When [CeF(H₂O)₇]³⁺(aq) (CN = 8, square antiprismatic, total spin 0) is calculated with B3LYP-D4/C-PCM with no outer waters, the internuclear distance of the Ce–F bond is 2.047 angstrom, the shortest Ce–OH2 bond length is 2.435 angstrom and the longest Ce–water bond distance is 2.474 angstrom.